Computed values

With DFT (PBEsol), we obtain for FeLaF6 (Fm-3m, cubic) (ε_biax = -0.8% in the (110) plane) a lowest q = 0 optical phonon frequency ν_opt (minus sign if imaginary) of -37.58 cm⁻¹.

Calculations on ordered Mg0.4Hg0.4Zn0.2S (R3m, rhombohedral) with DFT (r2SCAN) yield a lowest q = 0 optical phonon frequency ν_opt (minus sign if imaginary) of 19.03 cm⁻¹.

Calculations on GaHg2NaS4 (I-42m, tetragonal) with DFT (r2SCAN) yield a lowest q = 0 optical phonon frequency ν_opt (minus sign if imaginary) of 16.18 cm⁻¹.

Calculations on L12 Ir3Ti (Pm-3m, cubic) (ε_biax = -2% in the (111) plane) with DFT (r2SCAN) yield a lowest q = 0 optical phonon frequency ν_opt (minus sign if imaginary) of 132.5 cm⁻¹.

With SG4, we obtain for titanium (Ti) (P6/mmm, hexagonal) (under uniaxial strain of -2.4% in the [1-100] direction) a lowest q = 0 optical phonon frequency ν_opt (minus sign if imaginary) of 134.2 cm⁻¹.

Calculations on Zr3SnSTe7 (P3m1, trigonal) (-3.6% (0001) biaxial strain, out-of-plane dimension fixed) with r2SCAN+rVV10 yield a lowest q = 0 optical phonon frequency ν_opt (minus sign if imaginary) of 15.83 cm⁻¹.

With DFT (r2SCAN), we obtain for Ca2FeO3 (P-3m1) a lowest q = 0 optical phonon frequency ν_opt (minus sign if imaginary) of 136.8 cm⁻¹.

Calculations on Au2W3Ti3 (R32, rhombohedral) with PET-MAD-S 1.6 (machine-learned potential) yield a lowest q = 0 optical phonon frequency ν_opt (minus sign if imaginary) of 83.32 cm⁻¹.